Calculated properties

PW6B95-D3(BJ) on a saddle from the learned potential OrbMol-v2 run on gas-phase abstraction Ru(C2H5)Cp(CO)2 + Cl → Ru(CH3CH)Cp(CO)2 + HCl (remark: not checked against measurements; DFT didn't confirm this saddle) finished: electronic energy of the doublet transition state relative to the separated reactants = -65.0 kJ/mol
G0W0@ωB97X-D3(BJ)//ωB97X-D3(BJ) run on gaseous ReS2, name: rhenium disulfide (remark: not checked against measurements) finished: BE of occupied level 13 (levels counted from the highest, degeneracies grouped) = 12.4 eV, BE of occupied level 14 (levels counted from the highest, degeneracies grouped) = 12.7 eV, BE of occupied level 15 (levels counted from the highest, degeneracies grouped) = 13.1 eV, BE of occupied level 16 (levels counted from the highest, degeneracies grouped) = 20.8 eV, BE of occupied level 17 (levels counted from the highest, degeneracies grouped) = 21.5 eV
binary-encounter-Bethe (BEB) theory on G0W0 levels//ωB97X-D3(BJ) run on gaseous OsO2Cl2, name: dichlorodioxoosmium (remark: not checked against measurements) finished: total EI cross section (70 eV) = 14.1 Å², total EI cross section (100 eV) = 14.0 Å², total EI cross section (200 eV) = 11.4 Å², total EI cross section (500 eV) = 6.88 Å², total EI cross section (1000 eV) = 4.21 Å²
HSE06 ΔSCF on r2SCAN geometries run on amorphous indium zinc oxide with an atomic In:Zn ratio of 1:3, In atom (with a share of the trapped electrons; neighbours O at 2.13, 2.16 and 2.18 Å; nearest metal Zn at 2.53 Å; 2.2 Å from the defect) at an O vacancy holding one H (charge -1; as H on metal; the missing O was bonded to 2 In and 2 Zn; nearest metals Zn at 2.1 Å, In at 2.2 Å, In at 2.3 Å, Zn at 2.8 Å and Zn at 3.0 Å) (remark: not checked against measurements; a learned potential made the glass; it may ionize in a larger cell; metals trap two of the electrons, and in HSE06 such forms are almost never as stable as charge +1; without the cell's charged background, about 0.2 eV higher per unit of positive charge) finished: ΔE_B(In 3d) with respect to the pristine-film In average = -0.44 eV
DFT-r2SCAN run on A-type lanthanum sesquioxide, Hf–Ge defect pair (Hf_La–Ge_La), charge +2 (remark: such values missed their lab check) finished: initial-state O 1s core-level binding energy shift relative to the pristine crystal for an atom 0.9 Å from the defect center = 1.12 eV, initial-state O 1s core-level binding energy shift relative to the pristine crystal for an atom 2.2 Å from the defect center = 0.96 eV, O 1s binding-energy shift from the defect-free crystal in the initial-state approximation (average of 2 atoms 2.5 Å from the defect center) = 0.39 eV, initial-state O 1s core-level binding energy shift relative to the pristine crystal, averaged over 2 atoms at 3.0 Å from the defect center (lower value of 2 inequivalent site types at that distance) = 0.47 eV, average initial-state O 1s core-level shift (CLS, binding-energy scale) from pristine bulk for 2 atoms in the shell 3.0 Å from the defect center, higher in value of the shell's 2 environments = 1.14 eV, initial-state O 1s core-level binding energy shift relative to the pristine crystal for an atom 3.8 Å from the defect center = 0.68 eV
DD-PBE0 on HSE06 geometries run on diamond cubic elemental silicon, Te–Bi defect pair (Te_Si–Bi_Si), charge 0, spin 1/2, about C3v symmetry, nucleus: Te with 3 Si at 2.57 to 2.58 Å and 1 Bi at 3.21 Å, part of the defect, 2.57 Å from the atom with the most spin (remark: probably depends on the cell's size) finished: atomic spin population (Voronoi partitioning) = 0.031 electrons
RPBE on r2SCAN geometries run on gold (space group Fm-3m), dissolved Cr (remark: the same calculation in r2SCAN missed its lab check on differences between solutes) finished: activation energy for vacancy-mediated diffusion at equilibrium, referenced to the most stable site = 1.09 eV
HSE06 on r2SCAN geometries run on amorphous indium zinc oxide with an atomic In:Zn ratio of 1:2, Zn atom (bonded to 3 O and 1 H; to 4 O without the defect; 1.77 Å from the defect) at an O vacancy with one H 2.9 Å away (charge -1; as H on metal; the missing O was bonded to 4 Zn; the metals nearest to the vacant site are Zn at 1.5 Å, Zn at 1.6 Å, Zn at 1.8 Å, Zn at 2.3 Å and Zn at 3.2 Å) (remark: such values missed their lab check; a learned potential made the glass; it may ionize in a larger cell; metals trap two of the electrons, and in HSE06 such forms are almost never as stable as charge +1) finished: C_Q(⁶⁷Zn) = 12.2 MHz